First-principles data

Ru(0001) (bare) vs. β-Si<sub>3</sub>N<sub>4</sub>(0001) (OH: 6.0 nm⁻², NH: 6.0 nm⁻²), initial uptake of tricarbonyl(trimethylenemethane)ruthenium after the inhibitor acetic acid (100 Pa; a full layer wherever it stays), precursor pressure of 10 Pa | transition-state theory on rev-vdW-DF2//r²SCAN+rVV10 (no better than guessing on published processes) (remark: this method missed its lab check on sticking probabilities; first steps on ideal surfaces, not a film's selectivity; the limits are for a further step that takes 1 s or no time; the slab has a lower form; this approach missed its lab check on selectivity; uptake on Ru(0001) is rough; uptake on hydroxylated Si3N4 may be too low) | lower limit of log10 of the uptake rate on Ru(0001) over that on hydroxylated Si<sub>3</sub>N<sub>4</sub> at 250 °C: -12.1 | lower limit of log10 of the uptake rate on Ru(0001) over that on hydroxylated Si<sub>3</sub>N<sub>4</sub> at 350 °C: -10.2 | log₁₀ of uptake rate on Ru(0001) over hydroxylated Si<sub>3</sub>N<sub>4</sub> (upper limit, 250 °C): -9.6 | log₁₀ of uptake rate on Ru(0001) over hydroxylated Si<sub>3</sub>N<sub>4</sub> (upper limit, 350 °C): -7.2